Calculations on Ti2Os3RuSi2 (space group #224) with WC (remark: doubtful: it includes the strain energy of another functional's geometry) yield an energy of formation of -0.73 eV/atom.
Calculations on ordered MgIn0.8Al0.2 (space group #123) with HSE06 hybrid DFT (remark: doubtful: it includes the strain energy of another functional's geometry) yield an energy of formation of -0.09 eV/atom.